When the (010) surface plane of monoclinic ordered In0.5Ga1.5NSb in Cm (3.8 Å thin film) is calculated with DFT-HSE06 (remark: doubtful: it includes the strain energy of another functional's geometry), the γ_surf is 0.14 J/m^2.